First-principles data

Zn4SSe3 (R3m), (11-20) surface, 7.9 Å film
functional: DFT (PBEsol)
CBM depth below vacuum: 3.74 eV

CuPt-ordered In2AsSb (R3m), (11-20) surface, 6.7 Å film
functional: PET-MAD-S 1.6 (machine-learned potential)
surface energy per unit area: 0.53 J m-2

Sb2Ge3O9 (P6_3/m, No. 176), 2D slab, layer count 1
functional: r²SCAN+D3(BJ)
nearest-neighbor distance averaged over all atoms: 1.774 angstrom
thickness between the outermost atoms: 4.827 angstrom
a-axis lattice constant: 7.170 angstrom

Ca3Cu2O4Cl2 (I4/mmm), neutral O vacancy, 44-atom cell
functional: r²SCAN+D4
average DOS within approximately ±0.4 eV of the Fermi level: 0.123 states/eV per atom

Zr2ScRu3P3 (Amm2, No. 38)
functional: DFT (PBE)
average nearest-neighbor distance around Zr (CN = 11): 2.856 angstrom

Bi3Sb3Se4Te5 (P1, No. 1), neutral tellurium-on-selenium antisite (next to 1 Bi and 2 Sb), 30-atom supercell, referenced to the pure elements
functional: PBE+D3
remark: doubtful: it includes the strain energy of another functional's geometry
defect formation energy: 0.20 eV

Sb3Ga3P2As4 (Cm, No. 8)
functional: r2SCAN meta-GGA
remark: doubtful: it includes the strain energy of another functional's geometry
ΔH_f: -0.11 eV per atom

SbAs3N4, 2D slab
functional: DFT-LDA
remark: doubtful: it relaxed to a cell whose proportions differ from the given one's by over 8%
ionization potential: 4.97 eV

Ga3AlPAs3(010) slab (Cm, No. 8), 7.9 Å slab
functional: DFT (PBEsol)
ionization potential: 5.16 eV

tin carbide (SnC) (Pnnm, No. 58), (001) face, 5.3 Å slab
functional: DFT (PBE)
theoretical E_g: 0.00 eV

AlBN2(11-20) slab (P3m1, No. 156), 7.1 Å slab
functional: vdW-DF-cx
theoretical E_g: 2.11 eV

bcc chromium(111) slab, 4.1 Å slab
functional: r²SCAN+rVV10
remark: doubtful: it includes the strain energy of another functional's geometry
surface energy per unit area: 3.88 J m-2
observed: Cr (bcc, Im-3m): mean surface energy = 2.2 J/m²